compound & space group & method & shortest Si–Si distance [Å] & minimum Al–Si interatomic distance [Å] & minimum Lu–Si interatomic distance [Å] \\
\hline
orthorhombic Lu$_{2}$AlSi$_{2}$ & Immm & r2SCAN meta-GGA & 2.37 & 2.58 & 2.92 \\